orthorhombic Zn$_3$Hf$_2$ (#63); DFT (r2SCAN); ΔE$_f$ -0.26 eV atom⁻¹
monoclinic CaKBO$_3$ (#15); DFT (r2SCAN); volume per atom 13.4 Å^3/atom
monoclinic SnAg$_2$F$_7$ (#15); hybrid DFT (HSE06); calculated band gap 2.28 eV
Ca(OH)Cl (P63mc); hybrid DFT (HSE06); calculated smallest valence-to-conduction band separation at the same k-point 6.98 eV
vivianite-type Ni$_3$(PO$_4$)$_2$·8H$_2$O; harmonic phonons (r2SCAN+U+rVV10, with PBEsol+U's Born charges); minimum Γ-point optical phonon frequency using r2SCAN with a Hubbard U correction (imaginary modes negative) 88 1/cm; ω$_{max}$(Γ) (r2SCAN+U, no LO-TO splitting) 3506 1/cm; min ω$_{ph}$(q) over cell-doubling q (r2SCAN+U, < 0 if imaginary) 56 1/cm; lowest phonon frequency ω$_{min}$ in r2SCAN+U (negative if imaginary, otherwise set to 0) 0 1/cm; highest r2SCAN+U phonon frequency 3536 1/cm; mean phonon wavenumber at the r²SCAN+U level 995 1/cm
tetragonal MoMgSc (#129); DFT (r2SCAN); volume per atom 20.3 Å^3/atom
BaSc2F8 (C2); hybrid DFT (HSE06); calculated band gap 8.87 eV
orthorhombic IrHfGe (#62), no spin; DFT (r2SCAN); volume per atom 16.4 Å^3/atom
orthorhombic MgSiN2 (Pna21), (100) surface; r2SCAN+rVV10; IP 4.95 eV
monoclinic Na$_3$SbO$_4$ (#13); DFT (r2SCAN); shear modulus G 51 GPa; elastic modulus (E) 127 GPa
ZrCuSiAs (P4/nmm), (110) surface; DFT (r2SCAN); work function 4.21 eV
monoclinic Hf$_6$C$_5$O (#12); derived from r2SCAN and from the RPA on formation and cohesion (on r2SCAN's orbitals); ΔE$_f$(RPA) − ΔE$_f$(DFT) 0.022 eV atom⁻¹